DFT results

1. reaction Co(Me-amd)2(g) + 1/2 (CH3)2NNH2(g) → Co(s) + 9/2 C2H4(g) + 11/6 N2(g) + 4/3 NH3(g), Me-amd: N,N'-dimethylacetamidinate: optB88-vdW//rev-vdW-DF2 (remark: this method missed its lab check, putting depositions too far uphill) reaction energy from total electronic energies 1.20 eV, ΔG_rxn (200 °C, each gas at 1 bar) -3.57 eV, ΔG_rxn (300 °C, each gas at 1 bar) -4.45 eV, ΔG_rxn (400 °C, each gas at 1 bar) -5.33 eV